{"formula": "Nb₃MoN₆", "sg": "P2₁/m, No. 11", "xc": "r2SCAN", "volume [Å³/atom]": 9.8}
{"formula": "Ca5Au2Sb", "sg": "I4/mcm", "case": "(112) surface", "xc": "r2SCAN", "work function [eV]": 2.66}
{"formula": "Cs₅Ge₃", "sg": "C2, No. 5", "xc": "r2SCAN", "density [g/cm³]": 3.05, "energy above competing phases [meV/atom]": 29, "cohesive energy [eV/atom]": 2.09, "states at Fermi level [per eV per atom]": 0.31}
{"formula": "Hf₉AlSi₄", "sg": "Fmmm, No. 69", "xc": "r2SCAN", "net magnetic moment [μB/atom]": 0.00}
{"formula": "SrHf₂ZrN₄", "sg": "R-3m, No. 166", "xc": "r2SCAN", "density [g/cm³]": 9.48, "energy above competing phases [meV/atom]": 18, "cohesive energy [eV/atom]": 6.70, "states at Fermi level [per eV per atom]": 0.20}
{"formula": "PbSbF₇", "sg": "P2₁, No. 4", "xc": "HSE06", "theoretical band gap [eV]": 5.85}
{"formula": "delafossite CuAlO2", "sg": "R-3m", "xc": "r²SCAN+U", "formation energy [eV/atom]": -2.38}
{"formula": "KGaO₂", "sg": "I-42d, No. 122", "case": "against: CdTe", "xc": "G0W0 from r²SCAN", "theoretical band gap by G0W0 [eV]": 5.72}
{"formula": "La₃Lu₂Al₃O₁₂", "sg": "Ia-3d, No. 230", "xc": "r2SCAN", "shear modulus [GPa]": 76, "Young's modulus [GPa]": 194}
{"formula": "MgCdZn₂S₄", "sg": "Pmm2, No. 25", "xc": "derived from a search for surface states (r²SCAN)", "remark": "may differ on a face or cut of like energy", "share of the crystal's semilocal gap that the face keeps [%]": 90}
{"formula": "Zn₂SnSiP₄", "sg": "I-4, No. 82", "xc": "r2SCAN", "net magnetic moment [μB/atom]": 0.00}
{"formula": "TiP₂", "sg": "I4/mcm, No. 140", "xc": "r2SCAN", "formation energy [eV/atom]": -0.85}
{"formula": "BaLa₂SbTe₂", "sg": "P-3m1, No. 164", "xc": "r²SCAN+rVV10", "formation energy [eV/atom]": -1.84}
{"formula": "ScMgSbTe", "sg": "P4/mmm, No. 123", "case": "Hᵢ center", "xc": "r2SCAN", "binding energy of one added H atom [eV]": -1.13, "volume that one added H atom takes up [Å³]": 3.1, "change of the cell's net moment with one H atom added [μB]": 0.00}
{"formula": "Ba4OSe3", "sg": "Pmmn", "xc": "HSE06", "volume [Å³/atom]": 33.4}
{"formula": "Zr₃Fe₅Al", "sg": "P6₃/mcm, No. 193", "xc": "r2SCAN", "bulk modulus [GPa]": 134}